Crystal	Case	Functional	Remark	Hill bulk modulus [GPa]	Hill shear modulus [GPa]
orthorhombic Pca2₁ HfO2 with Zr on 25% of cation sites, the dopants ordered in consecutive neighbouring cation planes perpendicular to the polar phase's a axis	σ = 0, Hf24Zr8O64 supercell	HSE06 hybrid DFT	not checked against measurements	219	117
polar orthorhombic Hf0.5Zr0.5O2 (space group 29) with cation-site Co at 9.38% and compensating O vacancies on 4.69% of the O sublattice	no applied stress, one SQS realization with cell contents Zr15Hf14Co3O61	r2SCAN meta-GGA	not checked against measurements	194	84